Crystal; Space group; System; Functional; Remark; Formation energy per atom [eV atom⁻¹]
CdMgO4Zn2; Pm; SL with (m, n) = (1, 1); GGA-PBEsol; -; -1.66
HfZr2MoC2N2; Cm; 1 + 1 superlattice; optB88-vdW; -; -0.99
FeNiSeTe; P3m1; SL with (m, n) = (3, 3); GGA-PBE; -; -0.08
GaTe (gallium telluride); -; isolated sheet; PBE+D3(BJ); -; -0.23
PdCo4; C2/m; -; optB86b-vdW; doubtful: it includes the strain energy of another functional's geometry; 0.07
GePd2Si; Pmc21; -; WC; -; -0.50
Cd3MgS2Se2; Cmm2; SL with (m, n) = (1, 1); GGA-PBE; -; -0.80
AlCCrMo; P63mc; -; DFT-LDA; -; -0.21